Simulation summary

crystal  space group  case  theory  ΔHf [eV per atom]  observed
HgIBr  Pnma  -  r2SCAN+D4  -0.44  -
monoclinic bromine monochloride (BrCl)  C2/m  -  r2SCAN+rVV10  0.01  -
tetragonal Sr2CoSi2O7  P42/mnm  -  r2SCAN+U  -3.01  -
rhombohedral Ba3Gd2Sc2O9 (barium gadolinium scandium oxide)  R32  -  DFT (PBE)  -3.17  -
cubic Mn2RuSi (manganese ruthenium silicide)  F-43m  -  r2SCAN meta-GGA  -0.37  -
orthorhombic GaCrS3 (gallium chromium sulfide)  Pnma  -  DFT (PBE)  -0.71  -
Mn2OSe  P-4m2  -  HSE06 hybrid DFT  -1.41  -
rhombohedral rubidium oxide (Rb2O)  R-3m  -  vdW-DF3-opt2  -1.07  Rb2O (antifluorite, Fm-3m): formation enthalpy -330 kJ/mol (298 K)
Cd2Ti4N3  P-3m1  -  r2SCAN meta-GGA  -1.36  -
orthorhombic ZrIrP (zirconium iridium phosphide)  Pnma  -  r2SCAN meta-GGA  -1.26  -
cubic NaIn2CrF6 (sodium indium chromium fluoride)  Fm-3m  -  DFT (PBE)  -2.31  -
monoclinic La2ReO6 (lanthanum rhenium oxide)  P21/c  -  r2SCAN meta-GGA  -2.90  -
orthorhombic Ba4CoTi3O11 (barium cobalt titanium oxide)  Cmm2  -  r2SCAN meta-GGA  -3.10  -
cubic Cs2KLuF6 (cesium potassium lutetium fluoride)  Fm-3m  -  HSE06 hybrid DFT  -3.44  -
cubic Ba2CoTaO6 (barium cobalt tantalum oxide)  Fm-3m  treated as non-magnetic  r2SCAN+U  -2.80  -
monoclinic K2Cu2Cd(CN)6  C2/m  -  r2SCAN meta-GGA  0.08  -
orthorhombic intermetallic RhIn4  Amm2  -  r2SCAN meta-GGA  -0.31  -
monoclinic Sr2AcOsO6 (strontium actinium osmium oxide)  P21/c  -  r2SCAN meta-GGA  -2.60  -
hexagonal ordered Rb2.5Na0.5P  P-6m2  -  LAK  -0.29  -
cubic antiperovskite potassium auride oxide  -  -  DFT (PBE)  -0.75  -
CsRaBiThO6  P4/nmm  -  r2SCAN meta-GGA  -2.49  -
tetragonal LaAc2O4Br  P4/mmm  -  r2SCAN+rVV10  -3.51  -
cubic ordered CsI0.25Br0.75  Pm-3m  -  rev-vdW-DF2  -1.76  -
tetragonal CeCo4B4 (cerium cobalt boride)  P42/nmc  -  DFT (PBE)  -0.47  -
Rb2CuCrCl6  Fm-3m  -  DFT (PBE)  -1.35  -
RbLu2ScO5  R3m  -  r2SCAN+rVV10  -3.38  -
tetragonal CrSnOsO6 (chromium tin osmium oxide)  P42nm  -  r2SCAN+U  -1.75  -
cubic intermetallic La2AuIn  Fm-3m  -  DFT (PBE)  -0.59  -
monoclinic chromium vanadate (CrVO4)  Cc  -  r2SCAN meta-GGA  -2.46  -
trigonal PbCr2O8 (lead chromium oxide)  P-3m1  -  r2SCAN+rVV10  -1.46  -
hexagonal intermetallic ReNi  P-6m2  -  DFT (PBE)  0.06  -
orthorhombic SrMgSiSe4  Ama2  -  DFT (PBE)  -1.17  -